Computed values

* Br6 Tl2 Zr1 [C2/m, #12], Zn(Tl), 1 in 8: ωB97X (remark: doubtful) calculated widest gap near the Fermi level 5.735 eV
* (100)-oriented B2 Co1 Mo2 surface [Immm, #71], 9.4 Å film: MACE-MPA-0 (machine-learned potential) surface energy 3.8 J/m2
* Sc8SiAs3Te4 [R-3m], neutral As vacancy, 32-atom cell: HSE06 density of states within about 0.4 eV of the Fermi level 0.364 states/eV per atom
* Ta2AlC MAX phase [P63/mmc], (11-20) surface, 7.7 Å film: vdW-DF3-opt1 work function 4.1 eV
* As1 Ni1 O4 [I41md, #109]: PET-OMat-S (machine-learned potential) (remark: doubtful: the cell is unstable against strain in DFT) bulk modulus 150 GPa
* (0001)-oriented Mg4 Zn3 surface [P63/m, #176], 4.6 Å film: PBEsol (remark: doubtful: the k-mesh, or the interpolation on it, may be too coarse) density of states within about 0.2 eV of the Fermi level 0.282 states/eV per atom
* cubic quadruple perovskite Mn7CdO12, neutral Cd(Mn) (6-fold site), 40-atom cell: N12 density of states within about 0.4 eV of the Fermi level 0.390 states/eV per atom, spin polarisation near the Fermi level -23.29 %, net spin moment of the cell 48.43 μB, largest spin moment on one atom 3.561 μB
* (11-20)-oriented Cd1 K2 P2 Rb2 surface [R-3m, #166], 11.6 Å film: r2SCAN surface energy 0.3 J/m2
* Ag1 Mg4 Sr1 Zn2 [R-3m, #166], Au(Ag), 1 in 4: PBEsol substitution energy -0.9 eV
* Fe5 Nb1 V4 [P4/mmm, #123], Ru(Fe) (14-fold site), 1 in 20: r2SCAN (remark: doubtful) substitution energy -0.4 eV
* C1 N1 O2 Y4 [I4/mmm, #139], neutral Va(N), 32-atom cell: r2SCAN mean outward shift of the defect site's first shell of neighbours 0.074 Å, largest shift of a host atom 0.074 Å
* In4P3As [I212121], neutral In vacancy (next to 1 As and 3 P), 32-atom cell: HSE06 calculated widest gap near the Fermi level 0.877 eV, calculated gap between filled and empty levels 0.000 eV
* Mg1 O1 Zr3 [Pm-3m, #221], neutral Zr(Mg), 35-atom cell: HSE06 calculated gap between filled and empty levels 0.000 eV
* Al8 Co1 Rh7 [Cmmm, #65], middle pair: optB88-vdW density of states within about 0.4 eV of the Fermi level 0.366 states/eV per atom
* Ba1 In1 O5 Ta1 [C2/c, #15]: MACE-MPA-0+D3(BJ) (machine-learned potential) formation energy -2.7 eV/atom
* (110)-oriented Hf3 Mn1 N1 surface [Cmcm, #63], 9.3 Å film: PBEsol+DMFT largest lasting moment of a d shell in the paramagnet 3.551 μB, largest instantaneous moment of a d shell 3.677 μB